Calculated properties

Q: What does DSH give for a neutral O vacancy (next to 4 La) in La3Y2LuO9 (space group P3m1) (45-atom cell)?
A: The computed widest gap near the Fermi level is 4.173 eV and the computed gap between filled and empty levels is 1.766 eV.

In the lab, Hf2Zn (I4/mmm) shows a = 3.25, c = 11.21 Å (MoSi2 type).
Q: What does r2SCAN meta-GGA give for Hf2Zn (space group I4/mmm)?
A: The lattice constant a is 3.238 Å, the lattice constant c is 11.18 Å, the density is 11.97 g/cm³, the mean distance to the nearest neighbour is 2.894 Å and the shortest distance between two atoms is 2.894 Å.

Q: What does MS2 give for the (1 0 0) face of SnMg2SiAs4 (space group I-4, #82) (15.0 Å thick film) (remark: doubtful: it includes the strain energy of another functional's geometry)?
A: The surface energy is 0.85 J/m2.

Q: What does r2SCAN meta-GGA give for the (0 0 1) face of RuH (space group Fm-3m, #225) (11.9 Å thick film)?
A: The work function is 5.14 eV.

Q: What does r2SCAN meta-GGA give for the (1 1 0) face of AgPdZr (space group I4mm, #107) (9.8 Å thick film)?
A: The density of states within about 0.2 eV of the Fermi level is 0.575 states/eV per atom.

Q: What does DFT-LDA give for the (10-10) face of Al3CuIr2Hf3 (space group P-62m, #189) (12.4 Å thick film) (remark: doubtful)?
A: The density of states within about 0.2 eV of the Fermi level is 0.568 states/eV per atom.

Q: What does r2SCAN meta-GGA give for a film with its surfaces parallel to the (110) planes of AlPt2Ti (ca. 8 Å thick)?
A: The work function is 4.58 eV.

Q: What does r2SCAN meta-GGA give for an As-on-S substitution (As_S) (site 3 of 3) in a sheet of In2S3 (1 of 12 replaced)?
A: The net spin moment of the cell is 1 μB and the largest spin moment on one atom is 0.508 μB.

Q: What does HSEsol give for the (1 0 0) face of NiCuSrP2 (space group I-4m2, #119) (12.0 Å thick film)?
A: The work function is 3.50 eV.

Task: estimate the HSEsol result for NbTa3P4 (space group Imm2, #44).
Answer: density of states within about 0.2 eV of the Fermi level 0.122 states/eV per atom

Task: estimate the r2SCAN meta-GGA result for a Ga-on-Si substitution (Ga_Si) in SiBi3S6 (space group Cmc2_1, #36) (1 of 4 replaced).
Answer: density of states within about 0.4 eV of the Fermi level 0.311 states/eV per atom

Q: What does TPSS give for Bi2LiK2Rb3 (space group R-3m, #166)?
A: The volume is 43.1 Å³/atom.

Task: estimate the HSE06 hybrid DFT result for the (1 1 0) face of AlIrMn2 (space group F-43m, #216) (6.2 Å thick film).
Answer: work function 4.59 eV

Q: What does PBEsol+DMFT give for a Ge-on-Ga substitution (Ge_Ga) in GaRhMn2 (space group F-43m, #216) (1 of 8 replaced) (remark: not the ground state)?
A: The largest lasting moment of a d shell in the paramagnet is 3.205 μB and the largest instantaneous moment of a d shell is 3.447 μB.

Q: What does r2SCAN meta-GGA give for WTe3 (space group P21/m)?
A: The computed band gap is 0.00 eV.

Task: estimate the PBEsol+DMFT result for a S-on-O substitution (S_O) (site 2 of 3) in SnMn4O8 (space group C2/m, #12) (1 of 16 replaced) (remark: not the ground state).
Answer: largest lasting moment of a d shell in the paramagnet 3.949 μB and largest instantaneous moment of a d shell 4.040 μB

Task: estimate the HSE06 hybrid DFT result for the (1 1 0) face of ZnCaBa (space group P4/mmm, #123) (5.5 Å thick film) (remark: doubtful).
Answer: density of states within about 0.2 eV of the Fermi level 0.872 states/eV per atom

Q: What does r2SCAN meta-GGA give for the (1 0 0) face of AcOCl (space group P4/nmm, #129) (6.3 Å thick film)?
A: The computed smallest direct gap is 4.323 eV.

Q: What does rev-vdW-DF2 give for Nb2C (space group P-3m1, #164)?
A: The density of states within about 0.4 eV of the Fermi level is 0.550 states/eV per atom.

Q: What does r2SCAN+SOC give for neutral antisite Pd on the Ga sublattice (Pd_Ga) (4-fold site) in Ga4Pd2PtBa (space group R-3m, #166) (supercell size: 32 atoms)?
A: The density of states within about 0.4 eV of the Fermi level is 0.355 states/eV per atom.

Q: What does r2SCAN+rVV10 give for In substituting for Sn in NbNi2Sn (space group Fm-3m) (1 in 8) (remark: doubtful)?
A: The substitution energy is -0.17 eV.

Q: What does HSE06 hybrid DFT give for neutral antisite Sn on the Te sublattice (Sn_Te) (next to 3 Sn) in MoSnTe4 (space group P-6m2, #187) (supercell size: 24 atoms) (remark: doubtful)?
A: The density of states within about 0.4 eV of the Fermi level is 0.247 states/eV per atom.

Q: What does r2SCAN meta-GGA give for the (1 1 0) face of Al5Rh4Ti (space group P4/mmm, #123) (6.3 Å thick film)?
A: The work function is 4.63 eV.

Task: estimate the DFT (PBEsol) result for TiPd5Cu2 (space group I4/mmm).
Answer: density of states within about 0.2 eV of the Fermi level 0.307 states/eV per atom, shear modulus (Hill average) 76.39 GPa, Young's modulus (Hill average) 202.8 GPa, elastic constant C11 281.4 GPa, elastic constant C12 135.9 GPa and elastic constant C13 173.2 GPa